MACE-MPA-0 (machine-learned potential) run on PdMg2Zn (space group P4/mmm) finished: G_H = 29.44 GPa, modulus of elasticity (Hill average) = 76.86 GPa, Poisson's ratio from the Hill-averaged bulk and shear moduli = 0.305, longitudinal wave velocity of the polycrystalline aggregate = 4.384 km/s, transverse elastic wave velocity in the polycrystal = 2.321 km/s, Θ_D (elastic) = 301.9 K
SevenNet-0 (machine-learned potential) run on GdAlO3 (space group P3m1) finished: G_H = 24.11 GPa, modulus of elasticity (Hill average) = 61.75 GPa, elastic stiffness constant C11 = 183.7 GPa, elastic stiffness constant C12 = 95.18 GPa, elastic stiffness constant C13 = 29.09 GPa, elastic stiffness constant C33 = 18.05 GPa; vs experiment: GdAlO3 (perovskite, Pnma): shear modulus 120 GPa (isotropic aggregate value)
MACE-MPA-0 (machine-learned potential) run on BaSnTe2 (space group R-3m) finished: G_H = 18.79 GPa, modulus of elasticity (Hill average) = 47.47 GPa, elastic stiffness constant C11 = 56.84 GPa, elastic stiffness constant C12 = 16.98 GPa, elastic stiffness constant C13 = 25.05 GPa, elastic stiffness constant C33 = 53.04 GPa
SevenNet-l3i5 (machine-learned potential) run on RbNb4O5F (space group P4/mmm) finished: G_H = 73.54 GPa, modulus of elasticity (Hill average) = 188.0 GPa, elastic stiffness constant C11 = 377.9 GPa, elastic stiffness constant C12 = 75.37 GPa, elastic stiffness constant C13 = 60.28 GPa, elastic stiffness constant C33 = 191.1 GPa
SevenNet-l3i5 (machine-learned potential) run on ZnSnO3 (space group R32), initial space group R32 finished: G_H = 48.60 GPa, modulus of elasticity (Hill average) = 131.7 GPa, elastic stiffness constant C11 = 241.8 GPa, elastic stiffness constant C12 = 136.6 GPa, elastic stiffness constant C13 = 95.24 GPa, elastic stiffness constant C33 = 227.7 GPa
PET-OMat-S (machine-learned potential) run on Nb4CrN5 (space group R-3m) finished: G_H = 93.02 GPa, modulus of elasticity (Hill average) = 250.3 GPa, elastic stiffness constant C11 = 411.1 GPa, elastic stiffness constant C12 = 182.3 GPa, elastic stiffness constant C13 = 229.9 GPa, elastic stiffness constant C33 = 329.0 GPa
SevenNet-l3i5 (machine-learned potential) run on ScBi2RuO6 (space group R3) finished: G_H = 38.83 GPa, modulus of elasticity (Hill average) = 104.8 GPa, elastic stiffness constant C11 = 198.5 GPa, elastic stiffness constant C12 = 123.6 GPa, elastic stiffness constant C13 = 90.39 GPa, elastic stiffness constant C33 = 112.4 GPa
EAM (force field) run on Fe5Ni3 (space group Cmmm) (remark: doubtful: it relaxed to a cell whose proportions differ from the given one's by over 8%) finished: G_H = 53.92 GPa, modulus of elasticity (Hill average) = 144.6 GPa, Poisson's ratio from the Hill-averaged bulk and shear moduli = 0.341, longitudinal wave velocity of the polycrystalline aggregate = 5.233 km/s, transverse elastic wave velocity in the polycrystal = 2.573 km/s, Θ_D (elastic) = 380.0 K
MACE-MPA-0 (machine-learned potential) run on CuCdZnO3 (space group Imm2) (remark: doubtful: it relaxed to a cell whose proportions differ from the given one's by over 8%) finished: G_H = 21.14 GPa, modulus of elasticity (Hill average) = 58.84 GPa, Poisson's ratio from the Hill-averaged bulk and shear moduli = 0.391, longitudinal wave velocity of the polycrystalline aggregate = 4.453 km/s, transverse elastic wave velocity in the polycrystal = 1.881 km/s, Θ_D (elastic) = 266.6 K
DFT-PBE run on BaNCOCl (space group P21/m) finished: G_H = 14.85 GPa, modulus of elasticity (Hill average) = 38.10 GPa, Poisson's ratio from the Hill-averaged bulk and shear moduli = 0.283, longitudinal wave velocity of the polycrystalline aggregate = 3.708 km/s, transverse elastic wave velocity in the polycrystal = 2.039 km/s
DFT-PBE run on CdHgZnTe3 (space group P3m1) finished: G_H = 14.60 GPa, modulus of elasticity (Hill average) = 38.70 GPa, elastic stiffness constant C11 = 58.30 GPa, elastic stiffness constant C12 = 26.84 GPa, elastic stiffness constant C13 = 23.70 GPa, elastic stiffness constant C33 = 67.91 GPa
rigid-ion Morse (force field) run on Mg4Zn3O7 (space group Imm2) finished: G_H = 105.8 GPa, modulus of elasticity (Hill average) = 264.6 GPa, Poisson's ratio from the Hill-averaged bulk and shear moduli = 0.251, longitudinal wave velocity of the polycrystalline aggregate = 7.852 km/s, transverse elastic wave velocity in the polycrystal = 4.529 km/s, Θ_D (elastic) = 711.3 K